DFT results

gaseous Cr(CO)5(OH2)⁻, doublet, in loosely held pieces, anion of: aquapentacarbonylchromium; ωB97X-D3(BJ); Hirshfeld partial charge on chromium: 0.13 e; Hirshfeld spin population ρ_spin(Cr): 0.29
gaseous CrO2(NMe2)2, name: bis(dimethylamido)dioxochromium; ωB97X-D3(BJ); Hirshfeld partial charge on chromium: 0.71 e; Hirshfeld charge per O atom: -0.33 e; Hirshfeld partial charge on each N(CH3)2 ligand: -0.02 e